DFT results

Formula	Symmetry	Method	Remark	Formation energy [eV/atom]
Ti8Mo2CoNi	I4/mmm, tetragonal	PET-OMat-S (machine-learned potential)	-	-0.1
Ag2Au2Sn	Cm, monoclinic	MACE-MPA-0 (machine-learned potential)	-	-0.1
Ta2P3	P-6m2, hexagonal	vdW-DF	-	-0.6
HfNb3S6Te2	P3m1, trigonal	HSE06+D3(BJ)	-	-1.2
Ca2SnGeAs4	I-4	DFT-LDA	doubtful: it includes the strain energy of another functional's geometry	-0.5
SrZn5	P6/mmm, hexagonal	GGA-PBEsol	-	-0.1
Mg3Sc4Rh	P4/mmm, tetragonal	r²SCAN	-	-0.3
ordered Hf0.25Zr0.75N	Pmmm, orthorhombic	PET-OMAD-S (machine-learned potential)	-	-2.0
SrNb2Pt2	I4/mmm, tetragonal	r²SCAN+SOC	-	-0.4
Sc6Bi2SbS3	C2/m, monoclinic	HSE	-	-1.4
Mo7Au	P4/mmm, tetragonal	PET-OMAD-S (machine-learned potential)	-	0.1
Sc3Cu2Al	P4/mmm, tetragonal	GGA-PBEsol	-	-0.3
HfVTi2N4	Pmm2, orthorhombic	r²SCAN+D3(BJ)+SOC	-	-1.7
Nb2TaIr	P42/mmc, tetragonal	vdW-DF-cx	doubtful: it includes the strain energy of another functional's geometry	-0.4
Ca2La4Sn2ON	I4/mmm, tetragonal	MS0	-	-1.3
Ti2SnN	R-3m, rhombohedral	DFT-LDA	-	-1.4